{"compound": "tantalum(IV) carbide (TaC)", "space_group": "Fm-3m, No. 225", "system": "unsupported Ø 0.61 nm nanowire with [111] axial orientation, made, 20-atom Ta10C10 repeat unit", "method": "PBEsol on rescaled r²SCAN geometries", "remark": "not checked against measurements", "excess energy over the bulk crystal (0 K) [eV/atom]": 1.770, "excess energy per nominal surface area (0 K) [J/m²]": 3.90}
{"compound": "Ta", "space_group": "Im-3m", "system": "free-standing 1.54 nm diameter [110] nanowire, 48 atoms per repeat", "method": "RPBE on rescaled r²SCAN geometries", "remark": "not checked against measurements", "excess energy over the bulk crystal (0 K) [eV/atom]": 0.747, "excess energy per nominal surface area (0 K) [J/m²]": 2.50}
{"compound": "palladium monosilicide (PdSi)", "space_group": "Pnma, No. 62", "system": "freestanding 1.21-nm-thick (010)-oriented thin film, 7-layer slab", "method": "PBEsol on rescaled r²SCAN geometries", "remark": "not checked against measurements", "excess energy over the bulk crystal (0 K) [eV/atom]": 0.239, "excess energy per nominal surface area (0 K) [J/m²]": 1.58}
{"compound": "PtSi", "space_group": "Pnma", "system": "free-standing 0.95 nm diameter [001] nanowire, 28 atoms per repeat, as Pt14Si14", "method": "RPBE on rescaled r²SCAN geometries", "remark": "not checked against measurements; partly reconstructed from the ideal cut", "excess energy over the bulk crystal (0 K) [eV/atom]": 0.542, "excess energy per nominal surface area (0 K) [J/m²]": 1.34}
{"compound": "Os2Al3", "space_group": "I4/mmm", "system": "free-standing 1.5 nm diameter [100] nanowire, 40 atoms per repeat, as Al24Os16", "method": "PBEsol on rescaled r²SCAN geometries", "remark": "not checked against measurements", "excess energy over the bulk crystal (0 K) [eV/atom]": 0.557, "excess energy per nominal surface area (0 K) [J/m²]": 2.45}
{"compound": "rhenium (Re)", "space_group": "P63/mmc, No. 194", "system": "freestanding 1.19-nm-thick (10-10)-oriented thin film, slab of 10 atomic layers cleaved to leave Re 0.80 Å above the underlying plane on each face", "method": "RPBE on rescaled r²SCAN geometries", "remark": "not checked against measurements", "excess energy over the bulk crystal (0 K) [eV/atom]": 0.420, "excess energy per nominal surface area (0 K) [J/m²]": 2.69}
{"compound": "niobium monophosphide (NbP)", "space_group": "I41md, No. 109", "system": "unsupported Ø 1.58 nm nanowire with [110] axial orientation, made, 58-atom Nb29P29 repeat unit", "method": "PBEsol on rescaled r²SCAN geometries", "remark": "not checked against measurements; partly reconstructed from the ideal cut", "excess energy over the bulk crystal (0 K) [eV/atom]": 0.611, "excess energy per nominal surface area (0 K) [J/m²]": 2.45}
{"compound": "AlCu3", "space_group": "Pmmn, No. 59", "system": "freestanding 1.26-nm-thick (100)-oriented thin film, 6-layer slab, cell setting with a shorter than b", "method": "r2SCAN", "remark": "not checked against measurements", "excess energy over the bulk crystal (0 K) [eV/atom]": 0.178, "excess energy per nominal surface area (0 K) [J/m²]": 1.49}
{"compound": "diplatinum silicide (Pt2Si)", "space_group": "I4/mmm, No. 139", "system": "unsupported Ø 0.65 nm nanowire with [110] axial orientation, made, 12-atom Pt8Si4 repeat unit", "method": "r2SCAN", "remark": "not checked against measurements; partly reconstructed from the ideal cut", "excess energy over the bulk crystal (0 K) [eV/atom]": 1.054, "excess energy per nominal surface area (0 K) [J/m²]": 1.77}
{"compound": "Ni", "space_group": "Fm-3m", "system": "free-standing 0.49 nm thick (110) film, 4 atomic layers", "method": "r²SCAN on rescaled PBEsol geometries", "remark": "not checked against measurements", "excess energy over the bulk crystal (0 K) [eV/atom]": 0.678, "excess energy per nominal surface area (0 K) [J/m²]": 2.54}
{"compound": "tantalum disilicide (TaSi2)", "space_group": "P6222, No. 180", "system": "freestanding 0.22-nm-thick (0001)-oriented thin film, 1-atom-thick layer", "method": "RPBE on rescaled r²SCAN geometries", "remark": "not checked against measurements; the relaxation wasn't fully converged", "excess energy over the bulk crystal (0 K) [eV/atom]": 1.839, "excess energy per nominal surface area (0 K) [J/m²]": 2.19}
{"compound": "triniobium aluminide (Nb3Al)", "space_group": "Pm-3n, No. 223", "system": "unsupported Ø 0.42 nm nanowire with [100] axial orientation, made, 4-atom AlNb3 repeat unit", "method": "RPBE on rescaled r²SCAN geometries", "remark": "not checked against measurements", "excess energy over the bulk crystal (0 K) [eV/atom]": 2.410, "excess energy per nominal surface area (0 K) [J/m²]": 2.24}